compound; system; theory; remark; result
HCOOH* → HCO* + OH* on Mo(321); -; harmonic transition-state theory on optB88-vdW//rev-vdW-DF2; the same calculation in rev-vdW-DF2 missed its lab check on barriers; "log10 of the rate constant of the forward reaction in s⁻¹ at 200 °C 11.0; log10 of the rate constant of the forward reaction in s⁻¹ at 300 °C 11.3; log10 of the rate constant of the forward reaction in s⁻¹ at 400 °C 11.6; log10 of the reverse rate coefficient in s⁻¹ per surface site at 300 °C, for unit coverages of the reacting species -5.6; log10 of the reactive uptake coefficient per gas-surface collision at T = 300 °C 0.0"
dissociation of adsorbed CHC into adsorbed C2 and H on Ru(0001); -; harmonic transition-state theory on optB88-vdW//rev-vdW-DF2; the same calculation in rev-vdW-DF2 missed its lab check on barriers; "log10 of the rate constant of the forward reaction in s⁻¹ at 200 °C 0.2; log10 of the rate constant of the forward reaction in s⁻¹ at 300 °C 2.6; log10 of the rate constant of the forward reaction in s⁻¹ at 400 °C 4.2; log10 of the reverse rate coefficient in s⁻¹ per surface site at 300 °C, for unit coverages of the reacting species 6.3"
dissociation of adsorbed cyclo[C(CHCH2)CHCHCHCH] into cyclo[C(CHCH)CHCHCHCH]* and H* on Ir(211); -; harmonic transition-state theory on optB88-vdW//rev-vdW-DF2; the same calculation in rev-vdW-DF2 missed its lab check on barriers; "log10 of the rate constant of the forward reaction in s⁻¹ at 200 °C 5.8; log10 of the rate constant of the forward reaction in s⁻¹ at 300 °C 7.0; log10 of the rate constant of the forward reaction in s⁻¹ at 400 °C 7.9; log10 of the reverse rate coefficient in s⁻¹ per surface site at 300 °C, for unit coverages of the reacting species 7.8"
reaction RhCp(CO)2* → Rh(cyclo[CCHCHCHCH])(CO)2* + H* on Rh(111) precovered with 5.7 NH per nm²; surface cell area 1.57 nm²; harmonic transition-state theory on optB88-vdW//rev-vdW-DF2; "the same calculation in rev-vdW-DF2 missed its lab check on clean surfaces' barriers; may be too fast, as any rise to the separated fragments isn't counted"; "log10 of the rate constant of the forward reaction in s⁻¹ at 200 °C -0.7; log10 of the rate constant of the forward reaction in s⁻¹ at 300 °C 1.6; log10 of the rate constant of the forward reaction in s⁻¹ at 400 °C 3.3; log10 γ (reaction probability per gas-phase collision with the surface, no blocking by the layer, 300 °C) 0.0"